At the PBEsol ΔSCF on r²SCAN+rVV10 geometries level, a surface Mg atom (bonded to 5 O, and to C of the adsorbate; 0.2 Å above the adsorbate-free surface's top heavy atom) beside intact adsorbed hexafluorobutadiene on bare MgO(100) surface (coverage 0.71 per nm²) (remark: its lab check passed, but had no case like this; its calibration, in a metal, may not carry over; at best metastable, as a reacted form is lower) shows a BE(Mg 2p3/2) relative to E_vac of the surface prior to adsorption (single-line experimental calibration) of 53.71 eV.